First-principles data

| crystal | symmetry | system | theory | remark | result |
|---|---|---|---|---|---|
| the reaction SiCl3CH3* → SiCl2CH3* + Cl* on Si-terminated NbSi2(10-12) | - | - | RPBE//rev-vdW-DF2 | the reactant is unbound in this method, so this means little | activation energy from the adsorbed reactant 0.86 eV |
| amorphous indium-zinc oxide (1:3 In:Zn) | - | Zn atom (with a share of the trapped electrons; neighbours O at 1.95 and 1.96 Å; nearest metal In at 2.72 Å; 1.53 Å from the defect) at an O vacancy holding one H (charge -1; as H on metal; the missing O was bonded to 1 In and 3 Zn; nearest metals Zn at 1.5 Å, Zn at 2.0 Å, Zn at 2.1 Å, In at 2.1 Å and In at 3.5 Å) | LAK on r2SCAN geometries | such values missed their lab check; a learned potential made the glass; it may ionize in a larger cell; metals trap two of the electrons, and in HSE06 such forms are almost never as stable as charge +1 | ⁶⁷Zn C_Q 42.4 MHz; asymmetry parameter of the nuclear quadrupole interaction 0.26 |
| In-Ga-Zn oxide (amorphous, 2:1:2 metal atomic ratio) | - | Ga atom (bonded to 4 O; 3.68 Å from the defect) at an O vacancy (charge +2; the missing O was bonded to 3 In; nearest metals In at 2.5 Å, In at 2.5 Å, In at 2.5 Å, In at 3.3 Å and Zn at 3.4 Å) | HSE06 on r2SCAN geometries | such values missed their lab check; a learned potential made the glass; includes a lasting rearrangement of the glass | C_Q(⁷¹Ga) -18.3 MHz |
| gas-phase protolysis Al(CH3CH(CH3)O)(CH3)2 + HCl → Al(CH3CH(CH3)O)(CH3)Cl + CH4 | - | - | transition-state theory with Eckart tunneling on r2SCAN-D4//ωB97X-D3(BJ) | the same calculation in ωB97M-V missed its lab check on rates | decadic logarithm of the reaction rate constant in cm³ per molecule per second at 100 °C in the high-pressure limit -13.0; decadic logarithm of the reaction rate constant in cm³ per molecule per second at 200 °C in the high-pressure limit -13.2; decadic logarithm of the reaction rate constant in cm³ per molecule per second at 300 °C in the high-pressure limit -13.3; decadic logarithm of the reaction rate constant in cm³ per molecule per second at 400 °C in the high-pressure limit -13.3 |
| the product complex of the gas-phase protolysis TiCl4 + N2H4 → Ti(NH2NH)Cl3 + HCl | - | singlet | ωB97X-D3(BJ) | - | ΔS with respect to the free reactants at 298 K and 1 bar -130.2 J/(mol K); total Hirshfeld charge of the reactant 1 fragment -0.24 e |
| amorphous Ga-Zn oxide (Ga:Zn = 2:1) | - | Zn atom (bonded to 4 O; 3.72 Å from the defect) at an O vacancy holding one H (charge -1; as H on metal; the missing O was bonded to 2 Ga and 2 Zn; nearest metals Ga at 1.1 Å, Ga at 1.7 Å, Zn at 2.5 Å, Ga at 3.2 Å and Zn at 3.4 Å) | LAK on r2SCAN geometries | such values missed their lab check; a learned potential made the glass; metals trap two of the electrons, and in HSE06 such forms are almost never as stable as charge +1; includes a lasting rearrangement of the glass | ⁶⁷Zn C_Q -24.2 MHz |
| diamond cubic Si | Fd-3m | interstitial Ta, charge +2, spin 3/2, about Td symmetry, nucleus: Si with 4 Si at 2.34 to 2.36 Å, 4.83 Å from the atom with the most spin, mean of 4 alike | DD-PBE0 on HSE06 geometries | sensitive to the k-mesh | Voronoi spin population of the atom 0.030 electrons |
| Hf(NMe2)4 adsorbed on Si0.5Ge0.5(100)-(2×1), with one H on each dimer atom | - | undissociated, 0.82 molecules/nm² | r2SCAN+rVV10 | not checked against measurements; one random arrangement of the alloy | E_ads (negative for stable adsorption) -0.69 eV |
| MoCp(CO)2(NO) adsorbed on Mo(110) precovered with 11.4 H per nm² | - | 1.75 nm² cell | RPBE//rev-vdW-DF2 | the same calculation in rev-vdW-DF2 missed its lab check on clean surfaces; an adsorbed state may be short-lived; it may split as it lands | change in adsorption energy relative to the clean surface (positive = weaker binding) 0.92 eV |
| α-cristobalite SiO2(101) slab bearing 4.9 single silanols (≡Si-OH) per square nanometer of surface | - | band of the C-H stretch of CH bonded to two C (5 modes per cell) at the reacting site after the step O-H* + SiPh(OMe)3 → O-SiPh(OMe)2* + MeOH, simulation cell of 1.6 nm² | r2SCAN+rVV10 | the product may have lower forms | mean bond length ⟨r⟩ of the stretching bonds 1.086 Å; axial component of the bond's Cartesian interatomic force constant 32.1 eV/Å² |
| Au2YSi2 | I4/mmm, tetragonal | (100)-oriented single crystal, current in the (100) plane at 90° to [010], completely diffuse boundary scattering at the surfaces | r2SCAN + a Boltzmann size-effect model | not checked against measurements; its bulk resistivity comes from a calculation that missed its lab check | electrical resistivity at T = 295 K for a square cross-section interconnect line with 5 nm width 44.9 μΩ-cm; electrical resistivity at T = 295 K for a square cross-section interconnect line with 10 nm width 31.1 μΩ-cm; electrical resistivity at T = 295 K for a square cross-section interconnect line with 20 nm width 24.1 μΩ-cm |
| HfO2 in the polar orthorhombic Pca2_1 structure with La replacing 3.12% and Al replacing 3.12% of the cations, charge-balanced by vacancies on 1.56% of the O sites | - | zero stress, one Hf30LaAlO63 special quasirandom structure (SQS) | HSE06 on r2SCAN+rVV10 geometries | not checked against measurements | calculated energy gap (counting any defect levels) 5.2 eV |